Simulation summary

PET-MAD-S 1.6 (machine-learned potential) run on BaSrBiAt in R3m, no. 160 finished: volume = 46 Å³ per atom
HISS run on Bi3AsSe2 in C2/c, no. 15, (0 1 0) slab, 6.9 Å slab finished: work function = 4.3 eV
HSEsol+SOC run on RbMgIrCl6 in P312, no. 149, (11-20) slab, 12.5 Å slab (remark: doubtful: it includes the strain energy of another functional's geometry) finished: surface energy = 0.4 J/m²
LDA run on IrPtNi4Al6 in P1, no. 1, mercury at the aluminum position (site 4 of 6), sublattice concentration 1/18 finished: density of states within about 0.4 eV of the Fermi level = 0.387 states/eV per atom
HSEsol run on BeZn3Te4 in P3m1, Al substituting for Be, 1 in 4 (remark: doubtful) finished: net spin moment of the cell = 0.000 μB, largest spin moment on one atom = 0.000 μB
WC run on CaPd2PAs in I4mm, (100) surface, 8.4 Å film finished: work function = 3.9 eV
N12 run on CuAu5Sn4 in I4, no. 79, (1 1 0) slab, 5.9 Å slab finished: work function = 4.0 eV
MACE-MPA-0 (machine-learned potential) run on TaNb3Ru2 in Amm2, no. 38 finished: transverse speed of sound in a polycrystal = 2.370 km/s, elastic Debye temperature = 312.2 K
HSEsol run on YbH2O2Cl in P21/m, Hf substituting for Yb, 25% Hf finished: density of states within about 0.4 eV of the Fermi level = 0.282 states/eV per atom
HSEsol run on Ni3Au2In2 in R-3m, no. 166, (0001) slab, 6.7 Å slab finished: theoretical band gap = 0.0 eV
rMS-RPBEl run on CaCu2O3 in Pmmn, H substituting for O (4-fold site), 8.33% H finished: density of states within about 0.4 eV of the Fermi level = 0.270 states/eV per atom
r2SCAN run on TiPtNiZn in I-4m2, no. 119, (1 0 0) slab, 5.7 Å slab finished: surface energy = 2.2 J/m²
HSE06 run on Ag7Cu2 in R-3, (0001) surface, 13.6 Å film finished: theoretical band gap = 0.0 eV
r2SCAN run on Ca4MgTe3S2 in Imm2, no. 44 finished: hole mass (harmonic mean over directions) = 0.570 m_e
r2SCAN+SOC run on Ta3NbV in C2/m, no. 12, (1 0 0) slab, 19.8 Å slab finished: density of states within about 0.2 eV of the Fermi level = 1.400 states/eV per atom
r2SCAN run on Hf3TiW4As8 in Cm, no. 8 finished: density = 11.24 g/cm³, mean distance to the nearest neighbour = 2.562 Å, lattice constant a = 12.56 Å, lattice constant b = 6.954 Å, lattice constant c = 9.018 Å, β of the conventional cell = 134.0 °
r2SCAN run on Sr2CdAs2 in Cmc21, (100) surface, 4.4 Å film finished: ionization energy = 3.2 eV
r2SCAN run on Ca2TiNi3As4 in C222, no. 21, tin at the arsenic position (site 2 of 3), sublattice concentration 1/12 finished: density of states within about 0.4 eV of the Fermi level = 0.454 states/eV per atom
r2SCAN run on TiPtCuAl in F-43m, no. 216, (1 1 0) slab, 8.6 Å slab finished: mean distance to the nearest neighbour = 2.566 Å, distance between the film's outermost nuclei = 6.594 Å, shortest distance between two atoms = 2.517 Å
LDA run on Al in P4132, no. 213 (remark: doubtful) finished: density of states within about 0.4 eV of the Fermi level = 0.390 states/eV per atom
r2SCAN run on Sc5BiTe4 in Immm, no. 71, neutral bismuth on the scandium site (site 2 of 3), 30-atom cell, μi = μi(pure element) finished: formation energy = 2.9 eV
HISS run on Ti2NbC in C2/m finished: theoretical band gap = 0.0 eV
vdW-DF3-opt1 run on NbRhPtCu in I-4m2, no. 119, (1 0 0) slab, 3.9 Å slab (remark: doubtful: it includes the strain energy of another functional's geometry) finished: surface energy = 2.6 J/m²
v2-sregTM run on Ir3Ni7 in C2/m, no. 12, (1 1 0) slab, 10.4 Å slab finished: density of states within about 0.2 eV of the Fermi level = 1.840 states/eV per atom